Calculated properties

## monoclinic HfO2, C–In complex (C(O)–In(Hf)), charge 0, spin 1/2, on the O site with 3 Hf at a mean 2.08 Å, about C1 symmetry, nucleus: O with 1 C at 1.45 Å and 2 Hf at 2.13 to 2.15 Å, 1.45 Å from the atom with the most spin
r²SCAN on HSE06 geometries results
quadrupolar coupling constant χ of oxygen-17: -8.07 MHz
Voronoi atomic spin population ρ: 0.070 electrons